Computed values

formula & case & functional & surface energy γ [J/m^2] \\
\hline
(10$\bar{1}$1) alpha-quartz germanium dioxide surface & 13.8 Å film & HSE06 hybrid DFT & 1.51 \\